DFT results

r2SCAN meta-GGA run on TiVInC (P63mc), neutral Ti interstitial, 32-atom cell (remark: doubtful: a missing or small moment may come from starting with too little spin, or none) finished: density of electronic states g(E) within roughly 0.4 eV on either side of the Fermi level = 0.554 states/eV per atom
DFT-LDA run on AgPd₆Zn₂(010) surface (#69), film 10.9 angstroms in thickness finished: vacuum work function = 5.31 eV
r2SCAN meta-GGA run on ordered W₀.₈Mo₀.₂S₁.₄Se₀.₆ (#8), neutral missing tungsten atom (v_W) (site 2 of 4), supercell of 30 atoms finished: largest atomic spin magnetic moment = 0.101 Bohr magnetons
HSE06 hybrid DFT run on Mo₂Si₆W(001) surface (#69), film 13.6 angstroms in thickness finished: vacuum work function = 4.05 eV